DFT results

InGaZnO4 (amorphous, low density, 4.75 g/cm³), Ga atom (bonded to 4 O at 1.83 to 1.88 Å), defect-free, quenched sample 8 | LAK on r²SCAN geometries (remark: such values missed their lab check; a learned potential made the glass) | quadrupole coupling C_Q of ⁷¹Ga: -11.2 MHz